First-principles data

r²SCAN+rVV10 gives MgHf3O (Pm-3m) a volume of 17.5 Å³/atom.
derived from a search for surface states (r²SCAN) predicts that SrB2O4 (strontium metaborate) (P2_1/c, No. 14) (remark: may differ on a face or cut of like energy) has a surface-to-bulk band gap ratio (semilocal DFT) of 81 %.
DFT (r2SCAN) predicts that Cu2Pb6SrSe2S6 (P1, No. 1) has a volume of 25.5 Å³/atom.
r²SCAN+rVV10 predicts that Y3NTe3 (P21/c) has a net spin moment of 0.00 μB/atom.
r²SCAN+rVV10 predicts that Al5Lu2GdO12 (I4_122, No. 98) has a compression modulus of 195 GPa.
DFT-PBEsol predicts that NdThNi4 (P6/mmm) has a volume of 17.7 Å³/atom.
DFT (r2SCAN) gives LuAg3O6 (P3121) a mass density of 7.48 g/cm³, an energy relative to competing phases of 56 meV/atom and a crystal binding energy relative to isolated atoms of 4.01 eV atom⁻¹.
PBE0 gives Mg7CuCa24O32 (Fmmm, No. 69) a mass density of 3.49 g/cm³ and an energy relative to competing phases of 90 meV/atom.
r²SCAN+D4 predicts that GaPt2GeSe8 (C2/m, No. 12) has an enthalpy of formation of -0.35 eV atom⁻¹.
DFT (r2SCAN) predicts that the (100) facet of B20 iron germanide has a surface energy of 1.31 J/m^2.
r²SCAN+U+rVV10 predicts that Tm3Fe5O12 (Ia-3d) (remark: 4f moments left out) has a net spin moment of 0.25 μB/atom. In the lab, it shows a saturation moment per atom of 0.06 μB (garnet, 0 K).
DFT (r2SCAN) predicts that LaPd3S4 (Pm-3n) has an enthalpy of formation of -1.12 eV atom⁻¹.
DFT (r2SCAN) predicts that C in an interstitial position in Ga7Pd16Ta2Zr4 (P4/mmm, No. 123) has a binding energy of an extra carbon atom to the host lattice of 2.22 eV, a lattice volume expansion due to a single carbon interstitial of 1.5 Å^3 and a total magnetic moment of the cell with one extra C atom relative to the pristine cell of 0.00 Bohr magnetons.
DFT (r2SCAN) gives a dilute Cu dopant in Fe3VB4 (Pmmn, No. 59) a solution energy of Cu of 1.21 eV, a dissolution energy of copper at saturation of 1.21 eV and a relaxation volume of the Cu solute of 0.7 Å^3.
DFT (r2SCAN) predicts that KVO3·H2O (Pnma, No. 62) has a calculated minimum vertical gap between the valence and conduction bands of 3.52 eV.
hybrid DFT (HSE06) predicts that ZrCaLi2F8 (P-1, No. 2) has a calculated Eg of 7.54 eV.
a learned potential, on a structure that the potential relaxed and DFT didn't gives Ti12CaO7 (Pm, No. 6) a MLIP-relaxed volume (no DFT relaxation) of 13.18 Å³/atom, a MLIP formation energy (MLIP-relaxed structure, no DFT relaxation) of -2.003 eV atom⁻¹ and a ΔE_MLIP vs. competing phases (MLIP-relaxed, not DFT-relaxed) of 86 meV/atom.
DFT (r2SCAN) predicts that a dilute Cu dopant in AlB2-type titanium diboride has a solution energy of Cu of 1.92 eV, a dissolution energy of copper at saturation of 1.92 eV, a relaxation volume of the Cu solute of 0.4 Å^3 and a ΔH_sol(saturation) − ΔH_sol(elemental reference) of 0.00 eV.
the study of doping limits (r²SCAN+rVV10, against HSE06's band edges) predicts that Al3SbTe3 (Pc) has a p-type Fermi level limit above Ev of 0.22 eV, an n-type dopability limit below the conduction-band minimum (CBM) of 0.23 eV and a min(n-type doping limit below CBM, p-type doping limit above VBM) of 0.22 eV.
DFT (r2SCAN) gives WHf2C3 (Immm, No. 71) an enthalpy of formation of -0.68 eV atom⁻¹.
r²SCAN+rVV10 gives SrTeO3 (P21/c) a net spin moment of 0.00 μB/atom.
DFT (r2SCAN) gives Li17In21O40 (P1) a compression modulus of 109 GPa.
DFT (r2SCAN) gives Pd2Ir6B8Br3 (P-1, No. 2) a calculated Eg of 0.00 eV.
r²SCAN+rVV10 gives Ga3Sb2P (Cc, No. 9) a volume of 25.3 Å³/atom.